Calculated properties

A neutral I interstitial in KNa2AcI6 [R3] (30-atom cell) was studied in r2SCAN, where its largest host-atom relaxation distance equals 0.559 Å. A neutral Se interstitial in Be2Zn3SSe4 [I-4m2] (50-atom cell) was studied in HSE06, where its largest host-atom relaxation distance equals 1.108 Å. Within r2SCAN, a neutral Cs interstitial in cubic perovskite cesium cadmium trichloride (periodic cell with 40 atoms) is found to have a largest host-atom relaxation distance of 1.556 Å. Within r2SCAN, a neutral Co interstitial in CaCoOS [Cmc2$_1$] (periodic cell with 32 atoms) is found to have a largest host-atom relaxation distance of 0.255 Å. Within r2SCAN, a neutral Co interstitial in Sc$_3$RuCoGa$_4$ [P3] (periodic cell with 27 atoms) is found to have a largest host-atom relaxation distance of 0.317 Å. A neutral Cu interstitial in SrCu$_3$O$_4$ [Cmmm] (periodic cell with 32 atoms) was studied in r2SCAN, where its largest host-atom relaxation distance equals 0.397 Å. Within r2SCAN+D3(BJ), a neutral Br interstitial in vanadium dibromide [P-3m1] (periodic cell with 27 atoms) (remark: not the ground state) is found to have a largest host-atom relaxation distance of 0.974 Å. Within r2SCAN, neutral interstitial B in MgGa$_5$ [C2/m] (periodic cell with 36 atoms) is found to have a largest host-atom relaxation distance of 0.568 Å. Within r2SCAN, neutral interstitial O in Ir$_7$Pt [Fm-3m] (periodic cell with 32 atoms) is found to have a largest host-atom relaxation distance of 0.266 Å. Within HSE06, a neutral Cd interstitial in MgCd$_2$HgTe$_4$ [I-42m] (periodic cell with 40 atoms) is found to have a largest host-atom relaxation distance of 0.210 Å. Within r2SCAN+D3(BJ), neutral interstitial F in TaSn$_2$Pt$_2$Se$_{10}$ [P-3m1] (periodic cell with 45 atoms) is found to have a largest host-atom relaxation distance of 1.084 Å. Within r2SCAN, neutral interstitial H in ordered Sn$_{0.1}$Ge$_{0.3}$Si$_{0.6}$ [I-4m2] (periodic cell with 30 atoms) is found to have a largest host-atom relaxation distance of 0.690 Å. Within r2SCAN, a neutral Se interstitial in LaY$_4$Se$_5$ [R-3m] (periodic cell with 30 atoms) is found to have a largest host-atom relaxation distance of 1.448 Å. Within r2SCAN, neutral interstitial F in SrCu$_2$B$_2$O$_6$ [I4/mcm] (periodic cell with 44 atoms) (remark: not the ground state) is found to have a largest host-atom relaxation distance of 0.758 Å. A neutral O vacancy (4-fold site) in Li$_6$PO$_5$Br [F-43m] (periodic cell with 52 atoms) was studied in r2SCAN, where its largest host-atom relaxation distance equals 0.141 Å. Within r2SCAN, a neutral F interstitial in Ga5AlN6 [Pmm2] (48-atom cell) is found to have a largest host-atom relaxation distance of 0.170 Å.